Calculated properties

compound  theory  specific resistance [fΩ m²]
(10-14) Ru GB with C solute in interstitial void 1  r2SCAN (on a learned potential's structure, mesh ang: 28, transmission mesh ang: 130)  0.667